First-principles data

r²SCAN+U+rVV10 predicts that Cs₂CoCl₄ (cesium tetrachlorocobaltate) (space group Pnma) has an elastic constant (C44) of 5.9 GPa, an elastic constant (C55) of 6.7 GPa and an elastic constant (C66) of 7.5 GPa.

DFT (r2SCAN) predicts that CoNdC₂ (space group Cc) has an elastic constant (C46) of 4.9 GPa.